Computed values

Task: estimate the Boltzmann transport at a constant relaxation time (r2SCAN's bands fitted to HSE06's, with spin-orbit coupling) result for Co2Ge3Te3 (R-3, no. 148) (temperature: 600, bands: hse06, doping: 21).
Answer: Seebeck coefficient with 10²¹ electrons per cm³ at 600 K from the bands alone -162 μV/K, conductivity mass with 10²¹ electrons per cm³ at 600 K 1.15 mₑ, complexity factor with 10²¹ electrons per cm³ at 600 K 5.1, peak power factor with electrons at 600 K for 10 fs 64.7 μW/(cm K²), peak power factor with electrons at 600 K for 10 fs along the best axis 66.1 μW/(cm K²) and ratio of the best axis's peak power factor with electrons at 600 K to the worst axis's at that doping 1.1